Calculated properties

1. hexagonal BaMn2Al9 (P6/mmm): DFT-r2SCAN formation enthalpy -0.22 eV atom⁻¹
2. tetragonal Ba5Si3 (I4/mcm), (001)-oriented surface: DFT-PBE specific surface energy 0.45 J m⁻²
3. orthorhombic NaGe2N3 (Imm2): DFT-r2SCAN atomic volume 12.2 Å³/atom
4. Zn-doped CuAlS2 (10^18 cm⁻³) grown at 400 °C with an anion share of 1 and a Cu share of 1: VASP (PBEsol) (remark: in holes, at the solubility limit) log10 of the maximum achievable doping in cm⁻³ 19.73
5. tetragonal ThCu2Sn2 (P4/nmm): DFT-r2SCAN density 9.54 g/cm3, decomposition energy ΔE_d (compound minus competing phases) 12 meV atom⁻¹, cohesive energy (E_coh) 4.42 eV atom⁻¹, density of states at the Fermi energy 0.22 per eV per atom
6. rock-salt lutetium(III) nitride, (100)-oriented surface: DFT-r2SCAN specific surface energy 1.32 J m⁻²
7. TiC gate on 1.8 nm HfO2 with a 0.7 nm SiO2 interfacial layer and 2 N in the oxygen plane: our DFT code (PBE) gate threshold voltage -0.381 V, metal gate EWF 3.82 eV, interface separation work (W_sep) 6.01 J m⁻²
8. hexagonal W2CO2 (P-6m2): DFT-r2SCAN formation enthalpy -1.29 eV atom⁻¹
9. Al with 0.17% Y, 80 nm grains and Σ5(310) boundaries: DFT-PBE ΔE (segregation) -1.41 eV
10. CaF2-type iron disilicide, (111)-oriented surface: DFT-PBE specific surface energy 1.33 J m⁻²
11. arsenic-doped ZnTe containing 10 mol% CdTe, with a dopant concentration of 10^17.3 cm⁻³, grown at 600 °C and anion share 0.1: VASP (PBEsol with hybrid band edges) log10 of the hole concentration in cm⁻³ 17.22, acceptor energy level 0.0519 eV, log10 of the compensating charge concentration in cm⁻³ 14.76, supersaturation (μ − μ_sat) -0.454 eV
12. hexagonal Rh6TlSb4 (P-6m2): DFT-r2SCAN formation enthalpy -0.36 eV atom⁻¹
13. 6 µm of 3C-BN, doped to 1e16 cm⁻³: DFT-PBEsol energy relative to the constituent binaries 0.0 meV atom⁻¹
14. monoclinic CaSnS2 (P2_1/c): r²SCAN+rVV10 atomic volume 24.1 Å³/atom
15. monoclinic Lu2Ru2Al (C2/c): BEEF-vdW magnetic moment 0.00 Bohr magnetons per atom
16. orthorhombic Ac3Au2Si2 (Imm2): DFT-r2SCAN density 9.52 g/cm3, decomposition energy ΔE_d (compound minus competing phases) 47 meV atom⁻¹, cohesive energy (E_coh) 4.61 eV atom⁻¹, density of states at the Fermi energy 0.71 per eV per atom
17. RhBe (B2) under conditions of beryllium richness 0.7: PBE surface energies in the Wulff construction proportion of the predominant facets 85.0 %
18. Y3BPI (P3m1): DFT-r2SCAN density 4.91 g/cm3, decomposition energy ΔE_d (compound minus competing phases) 154 meV atom⁻¹, cohesive energy (E_coh) 4.92 eV atom⁻¹, density of states at the Fermi energy 0.34 per eV per atom
19. monoclinic KSiHS (P2_1/m): r²SCAN+rVV10 calculated electronic band gap 1.41 eV
20. MgH2F4 (Pmn21), (010) surface: r²SCAN+rVV10 E_vac − E_VBM 10.61 eV
21. monoclinic LiCl·H2O (P2/c): DFT-r2SCAN formation enthalpy -1.47 eV atom⁻¹; vs experiment: LiCl(H2O)1 (phase not stated): formation enthalpy -170.31 kcal/mol (298 K)
22. crystal of BP with beryllium doping of 10^18 per cm³, thermally annealed at 700 °C following 1100 °C growth at anion share 0.5 under hydrogen at 10^−1 bar: our DFT code (r²SCAN) (remark: in holes, at the solubility limit) log10 of the maximum achievable doping in cm⁻³ 19.13
23. tetragonal Pd6InPo2 (P4mm): DFT-r2SCAN density 10.98 g/cm3, decomposition energy ΔE_d (compound minus competing phases) 48 meV atom⁻¹, cohesive energy (E_coh) 3.80 eV atom⁻¹, density of states at the Fermi energy 0.51 per eV per atom
24. orthorhombic Cs2HfO3 (Cmcm): DFT-HSE06 calculated electronic band gap 2.42 eV